Calculated properties

We ran r2SCAN on Zr2V2B3 [C2/m] and found that its avg. 1NN shell distance (B site) is 2.255 Å. We ran r2SCAN on InB3PBi3 [Pmm2] (remark: doubtful: the result may have an error that comes from the set-up or the analysis) and found that its avg. 1NN shell distance (B site) is 2.148 Å. When B4N2PAs [Cm] is calculated with r2SCAN, the avg. 1NN shell distance (B site) is 1.759 Å.